DFT results

crystal & space group & system & measured & theory & result \\
\hline
Cr4FeIr4 & Imm2, orthorhombic & - & - & DFT (r2SCAN) & lattice constant a 3.658 angstrom; unit-cell parameter b 7.834 angstrom; cell length c 7.922 angstrom; mass per unit volume 15.11 g/cc; average nearest-neighbour interatomic distance 2.553 angstrom \\
Au & Fm-3m & - & a = 4.079 Å (fcc, 298 K, X-ray diffraction), density = 19.3 g/cm³ (pure) & DFT (PBEsol) & lattice constant a 4.082 angstrom; mass per unit volume 19.24 g/cc; average nearest-neighbour interatomic distance 2.886 angstrom \\
Cr8Al & I4/mmm, tetragonal & - & - & DFT (PBEsol) & lattice constant a 8.538 angstrom; cell length c 2.822 angstrom; mass per unit volume 7.152 g/cc; average nearest-neighbour interatomic distance 2.402 angstrom \\
MnIrO4 & Pmc2_1, orthorhombic & - & - & rVV10 & lattice constant a 3.052 angstrom; unit-cell parameter b 5.225 angstrom; cell length c 8.615 angstrom; mass per unit volume 7.523 g/cc; average nearest-neighbour interatomic distance 1.959 angstrom; shortest Ir nearest-neighbor distance 2.025 angstrom \\
Ca6SnSiO2 & P4/mmm & +1.2% biaxial strain in the (110) plane & - & DFT (r2SCAN) & lattice constant a 6.767 angstrom; cell length c 4.820 angstrom; mass per unit volume 3.155 g/cc; average nearest-neighbour interatomic distance 2.586 angstrom; shortest Si–neighbor distance in the first coordination shell 3.339 angstrom; maximum first-shell Si–neighbour separation r_max 3.404 angstrom \\
Ba6ScPbO2 & I4/mmm, tetragonal & - & - & DFT (r2SCAN) & lattice constant a 7.819 angstrom; cell length c 11.03 angstrom; mass per unit volume 5.459 g/cc; average nearest-neighbour interatomic distance 2.989 angstrom \\
RbTaP2O8 & C2/m, monoclinic & +0.5% axial strain in the [001] direction & - & hybrid DFT (HSE06) & lattice constant a 8.767 angstrom; unit-cell parameter b 5.218 angstrom; cell length c 8.634 angstrom; mass per unit volume 3.840 g/cc; average nearest-neighbour interatomic distance 1.682 angstrom; shortest Ta–neighbor distance in the first coordination shell 1.935 angstrom \\
W3MoS8 & Imm2, orthorhombic & P = 8 GPa & - & r²SCAN+D3(BJ) & lattice constant a 3.112 angstrom; unit-cell parameter b 23.14 angstrom; cell length c 5.390 angstrom; mass per unit volume 7.733 g/cc; average nearest-neighbour interatomic distance 2.381 angstrom; shortest W–neighbor distance in the first coordination shell 2.376 angstrom \\